Calculated properties

CdClHgP (Pmm2), -2.4% (010) biaxial strain
functional: MACE-MPA-0 (machine-learned potential)
elastic strain energy: 5.954 meV/atom
⟨σ∥⟩ (tension positive): -1.416 GPa